Computed values

At the r2SCAN+rVV10 level, Pu₂LaTl₃Se₆ (C2/m) shows a field gradient Vzz (La) of 4.53 ×10²¹ V/m², a field gradient's asymmetry (La) of 0.17, a quadrupole coupling size (La) of 22.6 MHz and a highest NQR line (La) of 4.82 MHz.
At the r²SCAN level, RuNb₂B₂ (Immm) shows a field gradient Vzz (Nb) of -4.21 ×10²¹ V/m², a field gradient's asymmetry (Nb) of 0.50, a quadrupole coupling size (Nb) of 32.6 MHz, a highest NQR line (Nb) of 5.32 MHz, a field gradient Vzz (Ru) of 11.1 ×10²¹ V/m² and a field gradient's asymmetry (Ru) of 0.09.